First-principles data

formula & space group & measured & functional & result \\
\hline
antimony triiodide (SbI3) & Immm & SbI3 (hexagonal, R-3): formation enthalpy -100.4 kJ/mol (298 K) & rev-vdW-DF2 & energy of formation -0.3 eV per atom \\
CuTe2I & P1 & - & derived from a calculation of effective masses (r2SCAN on HSE06+D3's structure, without spin-orbit coupling) & mean hole mass within the layers in r2SCAN 0.79 mₑ \\
mercurous tungstate (Hg2WO4) & C2/c & - & an optimally tuned hybrid (PBE-based) & tuned share of exact exchange at short range 42.9 %; spread of the Wannier function that it's tuned on 2.55 Å² \\
rhombohedral BaTiO3 & R3m & BaTiO3 (P4mm): formation enthalpy -397.6 kcal/mol (298 K) & GGA-PBEsol & energy of formation -3.2 eV per atom \\